Computed values

ScVRu2 (P4/mmm) by r²SCAN => compression modulus 202 GPa
NaGe (P2$_{1}$/c, No. 14) by r²SCAN => Ge 4s orbital occupancy per atom 1.6, centre of gravity of the occupied Ge 4s states with respect to the top of the valence band -7.21 eV, Ge 4p orbital occupancy per atom 3.0, centre of gravity of the occupied Ge 4p states with respect to the top of the valence band -1.83 eV
SrCa2RhO5 (Immm) by r²SCAN => hole eff. mass (b direction) 4.8 m0, hole effective mass along [100] 5.6 m0
K$_{4}$SnO$_{4}$ (P$\bar{1}$, No. 2) by HSE => theoretical energy gap 4.0 eV
Ag$_{2}$ScZr$_{2}$S$_{6}$ (P$\bar{3}$1m, No. 162) by r²SCAN => Fermi-level density of states 0.35 per eV per atom
Ag$_{3}$Au$_{3}$Al$_{2}$ (Pmmm, No. 47) by r²SCAN (remark: elastically unstable) => stiffness matrix element C$_{44}$ 58.1 GPa, stiffness matrix element C$_{55}$ 61.3 GPa, stiffness matrix element C$_{66}$ -2.6 GPa
CsCeBeSe$_{4}$ (P2$_{1}$/m, No. 11) by r²SCAN+rVV10 => mean atomic volume 28 Å3/atom
TlNpBr$_{6}$ (C2/m, No. 12) by r²SCAN+rVV10 => shortest Np–Br distance 2.67 Å, shortest Tl–Br distance 3.26 Å
LiBaIrF$_{6}$ (P312, No. 149) by r²SCAN shifted to the HSE06 gap+SOC => RI at 589 nm (polarization ⊥ c) 1.54, index of refraction along c at a wavelength of 589 nm 1.55
AgNi$_{2}$CoF$_{8}$ (Cmmm, No. 65) by r²SCAN+U => modulus of rigidity 28.0 GPa, elastic modulus (E) 77.6 GPa, Poisson coefficient 0.38, mass density 5.00 g/cc, B 112 GPa, universal anisotropy index (5G_V/G$_{R}$ + K$_{V}$/K$_{R}$ − 6) 4.1
IrPt$_{2}$Au (R$\bar{3}$m, No. 166) by r²SCAN => Fermi-level density of states 0.97 per eV per atom
Zr$_{3}$NiRhIrAl$_{3}$ (P$\bar{6}$, No. 174) by r²SCAN => shortest Ni–Al distance 2.46 Å, shortest Ir–Al distance 2.73 Å, shortest Rh–Al distance 2.73 Å, shortest Zr–Ir distance 2.76 Å
LaCrMoO$_{6}$ (P$\bar{3}$1c, No. 163) by r²SCAN+U => shortest Mo–O distance 1.92 Å, shortest Cr–O distance 1.97 Å, shortest La–O distance 2.45 Å
Cs3Rb3ZnF8 (R-3m) by r²SCAN+SOC => spin-orbit-induced spin splitting in the valence band 0.00 meV, valence-band spin-splitting strength α$_{v}$ 0.00 eV Å, magnitude of the conduction-band spin splitting 0.00 meV, spin-splitting parameter α of the conduction band 0.00 eV Å
La$_{3}$ScAu$_{2}$ (Ibam, No. 72) by r²SCAN => bare intraband plasma frequency ħω_p 2.73 eV, lowest principal unscreened plasma frequency 2.28 eV, lowest bulk plasmon energy 10.99 eV, localised surface plasmon Q factor (−ε$_{1}$/ε$_{2}$) for 633 nm light 0.26, solar absorptivity of the opaque material 41 %, light transmittance τ$_{v}$ of a 10 nm layer 26 %
TaWSe$_{4}$ (P$\bar{6}$m2, No. 187) by r²SCAN+rVV10 => avg. Bader charge (Ta) 1.61 e, avg. Bader charge (W) 1.20 e, avg. Bader charge (Se) -0.70 e
La4ZnGa3 (I4/mmm) by r²SCAN => Fermi-level density of states 0.87 per eV per atom
C$_{14}$H$_{6}$Cl$_{2}$F$_{4}$N$_{6}$ (P2$_{1}$/c, No. 14) by HSE => theoretical energy gap 2.7 eV
UW$_{3}$O$_{11}$ (Pmma, No. 51) by r²SCAN+U => net magnetic moment μ 0.1 μB per atom
Na$_{6}$O(SO$_{4}$)$_{2}$ (Fm$\bar{3}$m, No. 225) by HSE => theoretical E$_{g}$ (direct) 4.72 eV, theoretical E$_{g}$ (with SOC) 4.69 eV
La2Pd3SnGe4 (P-4m2) by r²SCAN => Fermi-level density of states 0.29 per eV per atom
Sc$_{2}$PdZn$_{5}$ (Cmcm, No. 63) by r²SCAN => Fermi-level density of states 0.42 per eV per atom
Ba$_{3}$Pb$_{2}$ThO$_{9}$ (P$\bar{3}$m1, No. 164) by r²SCAN => effective mass of electrons 0.30 m0
NbFeSn (F$\bar{4}$3m, No. 216), Sn-119 Moessbauer spectrometry by r²SCAN => Sn isomer shift relative to CaSnO$_{3}$ or SnO$_{2}$ 1.47 mm/s, Sn Mössbauer ΔE$_{Q}$ 0.00 mm/s
Ni$_{5}$In$_{3}$Ge$_{2}$ (Cmcm, No. 63) by r²SCAN => Ge 4s orbital occupancy per atom 1.5, barycentre of the filled part of the Ge 4s band referenced to the Fermi energy -9.23 eV, Ge 4p orbital occupancy per atom 3.0, barycentre of the filled part of the Ge 4p band referenced to the Fermi energy -4.04 eV
Ca$_{6}$Ge$_{5}$N$_{2}$ (Pmmn, No. 59) by r²SCAN => shortest Ge–N distance 1.89 Å, shortest Ca–N distance 2.26 Å, nearest-neighbour Ge–Ge distance 2.50 Å, shortest Ca–Ge distance 2.88 Å
BaCaCuS3 (C2/m) by r²SCAN => compression modulus 37 GPa
La$_{3}$FeC$_{4}$ (C2/m, No. 12) by r²SCAN (remark: metallic, and in good metals electrons carry most of the heat) => ratio of bulk to shear moduli (K/G) 2.55, speed of longitudinal sound waves 4.66 km s⁻¹, S-wave velocity V$_{S}$ 2.37 km s⁻¹, average sound velocity 2.65 km s⁻¹, Debye temperature 305 K, amorphous limit of the lattice thermal conductivity 0.78 W/mK
CeY2UO8 (Pmmm) by r²SCAN => electron DOS effective mass 7.2 m0, conduction-band effective DOS at 300 K 4.9e+20 cm⁻³, gap to the next-higher conduction band 0.04 eV, effective mass of a hole (m*$_{h}$) 1.0 m0, m$_{h}$* (DOS) 1.2 m0, valence-band effective DOS at 300 K 3.3e+19 cm⁻³
Al2Au4LaMg (R-3m) by r²SCAN => stiffness matrix element C$_{11}$ 165 GPa, stiffness matrix element C$_{12}$ 80.3 GPa, stiffness matrix element C$_{13}$ 73.7 GPa, stiffness matrix element C$_{33}$ 117 GPa, stiffness matrix element C$_{44}$ 40.4 GPa, stiffness matrix element C$_{14}$ -16.0 GPa
SiP (C2/m, No. 12) by r²SCAN+rVV10 => ratio of bulk to shear moduli (K/G) 1.39, speed of longitudinal sound waves 5.36 km s⁻¹, S-wave velocity V$_{S}$ 3.25 km s⁻¹, average sound velocity 3.59 km s⁻¹, Debye temperature 389 K, amorphous limit of the lattice thermal conductivity 0.87 W/mK
Ta$_{3}$MoZn$_{8}$ (P3m1, No. 156) by r²SCAN => theoretical energy gap 0.0 eV